{"formula": "e + NbO(NH2)3 → O + Nb(NH2)3+ + 2e (dissociative ionization, gas phase)", "xc": "PBE0-D3(BJ)//ωB97X-D3(BJ)", "remark": "not checked against measurements; a structure keeps a stray imaginary mode", "thermochemical threshold at 0 K [eV]": 13.45}
{"formula": "NiAl", "sg": "Pm-3m", "case": "H trapped at a vacancy of Al", "xc": "PBEsol on rescaled r2SCAN geometries", "remark": "not checked against measurements; the lone vacancy reconstructs, with one Ni atom moved from its own site to a site of Al", "log₁₀ c_v for 50% H trapping at 100 °C (c_v in vacancies per host atom)": -8.7, "log₁₀ c_v for 50% H trapping at 400 °C (c_v in vacancies per host atom)": -4.9, "log₁₀ c_v for 50% H trapping at 800 °C (c_v in vacancies per host atom)": -3.1}